{"formula": "ZnAc2O4 (zinc actinium oxide)", "sg": "I4/mmm", "xc": "DFT-r2SCAN", "volume [Å³/atom]": 14.9}
{"formula": "TiCrFe2Ir2Al2", "sg": "P-4m2", "xc": "WC", "remark": "not the ground state", "volume [Å³/atom]": 12.8}
{"formula": "Pb2Zn3S5 (lead zinc sulfide)", "sg": "R3m", "case": "under an applied pressure of 4.5 GPa", "xc": "PET-OMAD-S (machine-learned potential)", "volume [Å³/atom]": 22.2}
{"formula": "HgMg2ZnTe4 (mercury magnesium zinc telluride)", "sg": "Pmm2", "xc": "AM05", "volume [Å³/atom]": 32.6}